First-principles data

r2SCAN+rVV10 run on La₄P₃S (space group Cmmm) finished: La 5d orbital occupancy per atom = 1.9, La 4f orbital occupancy per atom = 0.2, band center ε_4f − E_F of occupied La states = -2.22 eV, P 3p orbital occupancy per atom = 3.8, band center ε_3p − E_F of occupied P states = -2.35 eV, S 3p orbital occupancy per atom = 4.6
DFT (r2SCAN) run on HfCuAs₂ (space group P4/nmm) finished: mean imaginary dielectric constant ε₂ due to interband transitions at wavelengths of 800 to 2500 nm = 24
DFT (r2SCAN) run on ThCr2Si2-type KNi₂Se₂ (space group I4/mmm) finished: ratio of absorption cross-section to particle volume for a small sphere suspended in water at wavelengths of 400 to 700 nm = 20 μm²/μm³, ratio of absorption cross-section to particle volume for a small sphere suspended in water at wavelengths of 700 to 1350 nm = 9.8 μm²/μm³
DFT (r2SCAN) run on Mg5Rh4In (space group P4/mmm) finished: interband part of Im ε(ω) at a photon energy of 0.5 eV = 72, interband part of Im ε(ω) at a photon energy of 0.75 eV = 50, interband part of Im ε(ω) at a photon energy of 1 eV = 36, interband part of Im ε(ω) at a photon energy of 1.25 eV = 18, interband part of Im ε(ω) at a photon energy of 1.5 eV = 17, interband part of Im ε(ω) at a photon energy of 2 eV = 14